Computed values

Q: What does PBEsol on HSE06 geometries give for yttrium on the lanthanum site (YLa) in A-lanthanum oxide (charge +1, spin 1/2, about C1 symmetry, nucleus: La with 7 O at 2.33 to 2.80 Å, 2.8 Å from the atom with the most spin)?
A: The Voronoi spin population of the atom is -0.005 electrons.

Q: What does DD-PBE0 on HSE06 geometries give for the sulfur–platinum complex (SSi–PtSi) in diamond cubic silicon (charge -1, spin 1/2, about Cs symmetry, nucleus: Si with 3 Si at 2.34 to 2.52 Å, 1 S at 2.66 Å and 1 Pt at 2.79 Å, 2.79 Å from the atom with the most spin) (remark: this charge is never the stable one)?
A: The Voronoi spin population of the atom is 0.008 electrons.

Task: estimate the r2SCAN on HSE06 geometries result for the phosphorus–chlorine complex (PSi–ClC) in 4H-silicon carbide (4H polytype, charge +1, spin 1/2, on the hexagonal site of C and the hexagonal site of Si, about Cs symmetry, nucleus: Si with 4 C at 1.88 to 1.90 Å, 2.65 Å from the atom with the most spin, mean of 2 alike).
Answer: Voronoi spin population of the atom 0.051 electrons

Task: estimate the DD-PBE0 on HSE06 geometries result for tellurium on the oxygen site (TeO) in monoclinic hafnium oxide (No. 14) (charge -1, spin 1/2, on the O site with 3 Hf at a mean 2.08 Å, about C1 symmetry, nucleus: Hf with 7 O at 2.05 to 2.24 Å, 3.45 Å from the atom with the most spin).
Answer: Voronoi spin population of the atom 0.011 electrons

Task: estimate the DD-PBE0 on HSE06 geometries result for Al on Hf's site next to W on Hf's site in HfZrO4 (Pc) (polar orthorhombic phase, Hf and Zr in alternate (001) planes, charge 0, spin 1/2, about C1 symmetry, nucleus: Zr with 7 O at 2.06 to 2.27 Å, 3.39 Å from the atom with the most spin).
Answer: Voronoi spin population of the atom 0.007 electrons

Task: estimate the HSE06 result for osmium on the aluminum site (OsAl) in sapphire (alumina) (charge +1, spin 1, about C1 symmetry, nucleus: Os with 6 O at 1.94 to 2.02 Å, part of the defect and with the most spin) (remark: not fully relaxed).
Answer: Voronoi spin population of the atom 1.494 electrons, site-projected net spin of s character (PAW sphere) 0.077 electrons, p contribution to the site's PAW-sphere spin magnetisation 0.012 electrons, d contribution to the site's PAW-sphere spin magnetisation 1.498 electrons and f-electron spin density integrated over the atomic PAW sphere -0.011 electrons

Task: estimate the DD-PBE0 on HSE06 geometries result for osmium on the silicon site (OsSi) in α-quartz silica (charge +2, spin 1, about C2 symmetry, nucleus: Os with 4 O at 1.77 to 1.78 Å, part of the defect and with the most spin) (remark: the ground state is unsure).
Answer: Voronoi spin population of the atom 1.157 electrons

Q: What does HSE06 give for rhodium on the gallium site (RhGa) in α-gallium nitride (charge -1, spin 3/2, about C3v symmetry, nucleus: Rh with 4 N at 2.13 Å, part of the defect and with the most spin)?
A: The Voronoi spin population of the atom is 2.119 electrons, the site-projected net spin of s character (PAW sphere) is 0.004 electrons, the p contribution to the site's PAW-sphere spin magnetisation is 0.064 electrons, the d contribution to the site's PAW-sphere spin magnetisation is 1.858 electrons and the f-electron spin density integrated over the atomic PAW sphere is 0.001 electrons.

Task: estimate the PBEsol on HSE06 geometries result for the vacancy–chlorine complex (VO–ClO) in monoclinic zirconia (No. 14) (charge +2, spin 1/2, on the O site with 3 Zr at a mean 2.09 Å and the O site with 3 Zr at a mean 2.09 Å, about C1 symmetry, nucleus: Zr with 6 O at 2.03 to 2.29 Å and 1 Cl at 2.55 Å, 6.07 Å from the atom with the most spin).
Answer: Voronoi spin population of the atom 0.017 electrons

Task: estimate the PBEsol on HSE06 geometries result for the tellurium–silicon complex (TeP–SiGa) in cubic gallium phosphide (charge +1, spin 1/2, about C3v symmetry, nucleus: P with 4 Ga at 2.36 Å, 5.52 Å from the atom with the most spin, mean of 3 alike) (remark: this charge is never the stable one).
Answer: Voronoi spin population of the atom 0.011 electrons

Q: What does r2SCAN on HSE06 geometries give for palladium on the titanium site (PdTi) in tetragonal strontium titanate (No. 140) (charge -1, spin 1/2, about C1 symmetry, nucleus: Pd with 6 O at 1.99 to 2.13 Å, part of the defect and with the most spin) (remark: some of the distortion may be the host's own)?
A: The Voronoi spin population of the atom is 0.610 electrons.

Q: What does DD-PBE0 on HSE06 geometries give for the hydrogen–aluminum complex (H_i–Al_Si) in zircon-type ZrSiO4 (charge -1, spin 1/2, about C1 symmetry, nucleus: Si with 4 O at 1.62 to 1.63 Å, 2.98 Å from the atom with the most spin) (remark: this charge is never the stable one)?
A: The Voronoi spin population of the atom is 0.000 electrons.

Q: What does HSE06 give for a cobalt interstitial defect (Co_i) in cubic gallium arsenide (charge +1, spin 1, about Td symmetry, nucleus: Ga with 4 As at 2.45 to 2.46 Å, 8.39 Å from the atom with the most spin, mean of 24 alike)?
A: The Voronoi spin population of the atom is 0.000 electrons.

Task: estimate the HSE06 result for the silicon–carbon complex (SiN–CN) in beta-silicon nitride (charge -1, spin 1/2, on the N site with 3 Si at a mean 1.73 Å and the N site with 3 Si at a mean 1.73 Å, about C1 symmetry, nucleus: Si with 4 N at 1.69 to 1.73 Å, 2.99 Å from the atom with the most spin) (remark: this charge is never the stable one).
Answer: Voronoi spin population of the atom 0.012 electrons, site-projected net spin of s character (PAW sphere) 0.005 electrons, p contribution to the site's PAW-sphere spin magnetisation 0.004 electrons and d contribution to the site's PAW-sphere spin magnetisation 0.001 electrons

Task: estimate the r2SCAN on HSE06 geometries result for interstitial Fe in diamond-cubic Ge (Fd-3m) (at the measured lattice, charge +1, spin 3/2, about C3v symmetry, nucleus: Ge with 4 Ge at 2.45 to 2.53 Å and 1 Fe at 2.79 Å, 2.79 Å from the atom with the most spin, mean of 3 alike).
Answer: Voronoi spin population of the atom 0.009 electrons

Q: What does HSE06 give for the silicon–phosphorus complex (SiIn–PIn) in zinc blende indium phosphide (charge +2, spin 1/2, about Cs symmetry, nucleus: P with 3 P at 2.24 to 2.25 Å, part of the defect, 2.8 Å from the atom with the most spin)?
A: The Voronoi spin population of the atom is 0.214 electrons, the site-projected net spin of s character (PAW sphere) is 0.072 electrons and the p contribution to the site's PAW-sphere spin magnetisation is 0.098 electrons.